Calculated properties

hybrid DFT (HSE06) predicts that a Si dangling bond (backed by two Si and one O) near the interface of SiO2 on Si(001) under 1.5% biaxial compression (0.8 Å into the Si from interface 2) (remark: one site in one model; this method failed its lab check) has a thermodynamic charge-state transition energy (+1/0) from the top of the silicon valence band of 0.47 eV, a trap depth below the Si conduction band, +1/0 transition of 0.48 eV, a defect level (+1/0) above E_V of a-SiO₂ of 4.64 eV and an E_c − E(+1/0), amorphous SiO₂ of 2.83 eV.